First-principles data

Compound & Space group & Case & Method & Remark & Result \\
\hline
amorphous InGaZnO4 with 6.9 OH per nm² & - & reaction O-H* + ZrCl4 → O-ZrCl3* + HCl (first ligand exchange), 1.16 nm² cell & rev-vdW-DF2//r²SCAN+rVV10 & not checked against measurements; one patch of a glass that a learned potential made; other bonds change too & E$_{rxn}$ (non-interacting reactants to non-interacting products) -1.11 eV; energy of reaction with all products still adsorbed, relative to the isolated reactants -1.42 eV; gaseous product desorption energy 0.31 eV \\
gaseous Mg(OiPr)2 & - & name: diisopropoxomagnesium & r²SCAN-D4//ωB97X-D3(BJ) & not checked against measurements & AEA 0.59 eV; VDE (anion) 1.44 eV \\
zinc-blende carborundum & - & defect pair of boron replacing silicon and a carbon antisite on the silicon site, 3C polytype, charge 0, spin 1/2, about Cs symmetry, nucleus: Si with 4 C at 1.88 to 1.92 Å, 4.32 Å from the atom with the most spin & HSE06 & the isotropic part lacks core polarization & ²⁹Si principal hyperfine coupling constant (smallest in magnitude) -9.38 MHz; intermediate-magnitude principal value of the ²⁹Si hyperfine tensor -9.63 MHz; silicon-29 hyperfine interaction along the principal axis of strongest coupling -15.2 MHz \\
reaction MoCp2Cl2* → Mo(cyclo[CCHCHCHCH])CpCl2* + H* on Mo(110) precovered with 11.4 Si per nm² & - & 1.75 nm² cell & RPBE//rev-vdW-DF2 & the surface itself rearranges & E$_{TS}$ relative to the gas-phase reactant 1.27 eV \\
amorphous gallium zinc oxide with an atomic Ga:Zn ratio of 5:1 & - & O atom (bonded to 2 Ga and 1 Zn; 3.08 Å from the defect) at interstitial H (charge -1; as H on metal; nearest metals Ga at 1.5 Å, Ga at 2.4 Å, Ga at 2.6 Å, Ga at 3.0 Å and Ga at 3.1 Å) & LAK on r²SCAN geometries & such values missed their lab check; a learned potential made the glass; usually not the lowest form at this charge & ¹⁷O C_Q 5.36 MHz \\
a free-standing (001) film of 6 cation layers cut from polar orthorhombic (Pca21) Hf0.5Zr0.5O2 & - & polar axis c, Hf and Zr in alternate planes, 1×2 cell, with 2 × (OH⁻ added on the positive face and H⁺ added on the negative face), doped with 1 Ca for Hf and 1 O vacancy per 53 Å² cell, dopants in the outermost cation layer at the polarization's positive face & r²SCAN+rVV10 & not checked against measurements; includes a lasting rearrangement of the host; sensitive to the arrangement of H; the k-mesh can miss a band edge & ionization energy at the positive polar face 7.27 eV; VBM depth below the vacuum level of the negative polar face 5.47 eV; electron affinity of the positive polar surface 3.48 eV; EA (negative polar face) 1.68 eV; calculated band-gap energy (counting any surface states) 3.8 eV \\
dangling bond of C3≡Si• type near the SiO$_{2}$ interface with both polar faces of 4H-SiC (model 3) & - & 0.6 Å into the 4H-SiC from interface 1, the Si face, (0001), of 4H-SiC against SiO2, total charge -1, reaction: Si-H + H in a bond of the channel → bare Si + H2 & r²SCAN + harmonic transition-state theory & one path at one site in one model; the bonds that change differ from those named; only H's modes are counted; no tunnelling; the same calculation in HSE06 missed its lab check & forward kinetic isotope effect, k$_{H}$/k$_{D}$, at 125 °C 2.0; forward kinetic isotope effect, k$_{H}$/k$_{D}$, at 400 °C 1.6; factor by which the reverse reaction is faster with hydrogen than with deuterium at 125 °C 1.7; factor by which the reverse reaction is faster with hydrogen than with deuterium at 400 °C 1.8 \\
dissociation of adsorbed SiH$_{3}$OC(CH$_{3}$)(CHC(CH$_{3}$)(O)) into adsorbed SiH$_{2}$OC(CH$_{3}$)(CHC(CH$_{3}$)(O)) and an adsorbed H atom on the (100) surface of Rh & - & - & harmonic transition-state theory on RPBE//rev-vdW-DF2 & it probably has a faster way to split; no saddle, as the path falls straight to the products; a reactant or product has no intact minimum; further bonds break past the saddle & log10 of the reverse rate constant in s⁻¹ at 300 °C, per site at unit coverages -0.5 \\
O interstitial in an amorphous In-Zn mixed oxide (In:Zn = 1:2 by moles of metal) & - & Fermi level at the conduction band minimum, against ½O2 & DD-PBE0 & a learned potential made the glass; not checked against measurements, and a related check on crystals missed & σ(E$_{f}$) over sites, q = -2 0.38 eV \\
H interstitial close to the Ge(001)/Al$_{2}$O$_{3}$ interface & - & 1.8 Å into the amorphous Al2O3 from interface 1, the upper (001) face of Ge against Al2O3, bonded to 1 O at charge +1, bonded to 1 O at charge -1, Fermi level at the VBM of Ge, against H2 molecules & HSE06 & one site in one model; not checked against measurements & E^f (q = +1) -1.00 eV \\
Ta$_{3}$B$_{4}$ & Immm, No. 71 & averaged over orientations, single crystal with fully diffuse surfaces & RPBE + a Boltzmann size-effect model & not checked against measurements; its bulk resistivity comes from a calculation that missed its lab check & ρ(295 K) of a square wire, w = h = 5 nm 31.6 μΩ·cm; ρ(295 K) of a square wire, w = h = 10 nm 20.9 μΩ·cm; ρ(295 K) of a square wire, w = h = 20 nm 15.5 μΩ·cm; ρ(295 K) of a square wire, w = h = 50 nm 12.3 μΩ·cm \\
N on Si's site with added H near the interface of SiO2 on Si0.75Ge0.25(001) strained to Si & - & 8.1 Å into the Si0.75Ge0.25 from interface 1 & r²SCAN & one site in one model; not checked against measurements & binding energy of H relative to a free H atom (positive if bound), charge state +1 before and after binding 2.32 eV \\
amorphous gallium zinc oxide with an atomic Ga:Zn ratio of 2:1 & - & Ga atom (bonded to 4 O; 2.19 Å from the defect) at an O vacancy (charge 0; the missing O was bonded to 3 Ga; nearest metals Ga at 1.5 Å, Ga at 1.9 Å, Ga at 2.2 Å, Ga at 3.1 Å and Zn at 3.4 Å) & LAK on r²SCAN geometries & such values missed their lab check; a learned potential made the glass; includes a lasting rearrangement of the glass & ⁷¹Ga QCC (C_Q) 34.2 MHz \\
wurtzite GaN & P63mc & Fe on Ga's site next to interstitial Be, charge +2, Cs symmetry, local vibrational mode: the 3rd highest of 5, in a phonon gap & r²SCAN & its lab check passed, but had no case like this & harm. freq. 483 1/cm \\
Si(100)-(2×1):I with one I on each dimer atom & - & etch step (*Si)2(*SiI)SiI + F(g) → (*Si)2SiIF + *SiI• (F• breaking the Si-Si dimer bond), 1.18 nm² cell & r²SCAN+rVV10 & includes the strain of a crowded layer & ZPE(product) − ZPE(separated reactants) 0.05 eV \\
*RuOF4 → *RuF4 + *O on C2H5*-precovered Ru(0001), 4.9 C2H5* nm⁻² & - & surface cell area 1.02 nm² & harmonic transition-state theory on r²SCAN+rVV10//rev-vdW-DF2 & the same calculation in rev-vdW-DF2 missed its lab check on clean surfaces' barriers; the layer has a lower arrangement that the search missed; the saddle has no imaginary mode on a rigid slab; the search may have missed a lower arrangement of the layer; any barrier to entering the layer is left out; may be too fast, as any rise to the separated fragments isn't counted & log10 γ (reaction probability per gas-phase collision with the surface, no blocking by the layer, 300 °C) 0.0 \\
F-43m GaSb with [Se_Sb] = 1.1×10²¹ cm⁻³ (6.25% of Sb sites) & - & periodic array of neutral dopants, at the undoped r2SCAN+rVV10 lattice, no spin-orbit coupling & HSE06 on r²SCAN geometries & this method missed its lab check & calculated E$_{g}$(doped) − E$_{g}$(undoped), taken between host-like band edges -0.280 eV \\
N on O's site with added H near the interface of amorphous Al2O3 on ZnO(11-20) & - & 2.3 Å into the ZnO from interface 1 & HISS & one site in one model; not checked against measurements & ΔE$_{rxn}$ for passivation at E$_{F}$ = (E$_{C}$ + E$_{V}$)/2 of ZnO (molecular H$_{2}$ reservoir, negative = exothermic) -1.69 eV \\
ZB gallium monoarsenide & - & defect pair of nitrogen replacing arsenic and an arsenic vacancy defect, net spin 1 μB at charge 0 and 0 μB at charge -1, in a metastable form at charge 0 & HISS & one charge is never the lowest (negative U); one vibration describes it poorly; from an extrapolated curve; such barriers missed their lab check, and real ones can be far lower & classical barrier to hole trapping by the defect in charge state -1, from configuration-coordinate curves 0.12 eV \\
MFM capacitor of tetragonal (P4mm) KNbO$_{3}$ (001) with its Rh-terminated RhAl(001) top and bottom electrodes shorted & - & 16 cation planes thick, ending in NbO2 below and KO above, CsCl-type RhAl strained to fit the film, abrupt single-domain model, polarized toward the top interface, reached by spontaneous reversal from the opposite polarity, planes counted from the interface that the polarization points away from & r²SCAN+rVV10 & not checked against measurements; the electrode is strained by up to 5.6% & avg. cation Bader charge, cation plane no. 7 2.85 e; avg. cation Bader charge, cation plane no. 8 0.83 e; avg. cation Bader charge, cation plane no. 9 2.85 e; avg. cation Bader charge, cation plane no. 10 0.83 e; avg. cation Bader charge, cation plane no. 11 2.85 e; avg. cation Bader charge, cation plane no. 12 0.83 e \\
Te-doped AlP (F-43m, 7.6×10²⁰ cm⁻³, 3.12% of P sites substituted) & - & periodic array of neutral dopants, at the undoped r2SCAN lattice, no spin-orbit coupling & r²SCAN & not checked against measurements & M$_{rms}$·V$_{cell}$ for dopant scattering of electrons (q = 1.15 Å⁻¹, states 0.00 eV from E$_{c}$) 92 eV Å³ \\
hydroxylated α-cristobalite SiO$_{2}$(101) (single silanols, 4.9 OH/nm²) & - & W atom (in CH3F4W; bonded to 4 F and C, and to O of the surface) of the adsorbed product of the step O-WF5* + AlMe3 → O-WMeF4* + AlMe2F (earlier: WF6 binds at O-H and loses F as HF), coverage 0.61 per nm² & r²SCAN ΔSCF on r²SCAN+rVV10 geometries & not checked against measurements; the product may have lower forms; less sure for a transition metal in a compound & initial-state part of BE(W 4f7/2) − BE(4f7/2 of W bonded to 6 F in WF$_{6}$ gas) -1.41 eV \\
anatase titanium(IV) oxide & I4$_{1}$/amd, No. 141 & cobalt replacing titanium, charge +2, spin 3/2, about C1 symmetry, nucleus: O with 1 Co at 1.85 Å and 2 Ti at 1.97 Å, 1.85 Å from the atom with the most spin & HSE06 & a lower, rearranged state exists & isotropic hyperfine parameter a for ¹⁷O -2.00 MHz; ¹⁷O dipolar hyperfine coupling T (A∥ = a$_{iso}$ + 2T) 2.53 MHz; e²qQ/h for ¹⁷O -6.50 MHz; asymmetry parameter η 0.33; site spin magnetisation (Voronoi-cell integration) 0.021 electrons; s-projected spin magnetization within the atom's PAW sphere 0.001 electrons \\
amorphous mixed oxide of indium, gallium and zinc in the atomic proportions 5:1:6 & - & Zn atom (bonded to 4 O; 2.51 Å from the defect) at interstitial H (charge +1; as a hydroxyl; nearest metals Zn at 2.5 Å, Zn at 2.5 Å, Zn at 2.5 Å, Zn at 2.6 Å and Zn at 2.8 Å) & r²SCAN & not checked against measurements; a learned potential made the glass; includes a lasting rearrangement of the glass; without the cell's charged background, about 0.2 eV higher per unit of positive charge; with the core hole its sign may differ & initial-state chemical shift of the Zn 1s binding energy from its mean in the defect-free film -0.22 eV; Zn 1s BE shift (initial state only, same atom, defective minus pristine) 0.16 eV \\